First-principles data

formula; system; functional; remark; conversion reaction energy [eV]
clean β-Ga2O3(010); reaction Ga* + MoF6(g) → [1 Mo in Ga's place, with 3 F adsorbed]* + GaF3(g) at a top Ga atom (originally bonded to 3 O), 1.37 nm² cell; RPBE//r²SCAN+rVV10; "not checked against measurements; the surface is metastable, as it has a lower form"; -3.38